DFT results

Crystal  Symmetry  Functional  Remark  Result
Sr3Ta2HfO9  #164  PBEsol  without LO-TO splitting  maximum zone-center phonon frequency (no LO-TO splitting) 788 1/cm
Ti3Pb5  #47  PET-OMat-S (machine-learned potential)  -  formation enthalpy 0.2 eV atom⁻¹